Calculated properties

orthorhombic NbAg₃Cl₈ (C222, No. 21)
functional: r2SCAN+rVV10
nearest neighbours (Nb–Cl): 2.33 Å
nearest neighbours (Ag–Cl): 2.44 Å

Ba3YSb2O9 (P-3m1)
functional: r²SCAN
nearest neighbours (Sb–O): 2.00 Å
nearest neighbours (Y–O): 2.22 Å
nearest neighbours (Ba–O): 2.96 Å

Sm(SO4)(OH) (P21/c)
functional: r²SCAN
nearest neighbours (H–O): 0.97 Å
nearest neighbours (S–O): 1.46 Å
nearest neighbours (Sm–O): 2.35 Å

orthorhombic VCuAgO₄ (Pnma, No. 62)
functional: r2SCAN+U
nearest neighbours (V–O): 1.68 Å
nearest neighbours (Cu–O): 1.93 Å
nearest neighbours (Ag–O): 2.29 Å